Calculated properties

| Compound | Space group | System | Method | Volume [Å³/atom] |
|---|---|---|---|---|
| LiMgAs | F-43m | - | DFT-PBEsol | 19.4 |
| CsLiSnBr4Cl2 | C2 | -1% biaxial strain in the (001) plane | PET-MAD-S 1.6 (machine-learned potential) | 35.1 |
| Zr$_2$Nb$_2$CN$_3$ | Cmmm, orthorhombic | - | PET-OMat-S (machine-learned potential) | 11.8 |
| TiPtSe$_4$ | P-3m1, trigonal | - | r2SCAN+D3(BJ)-ATM | 22.1 |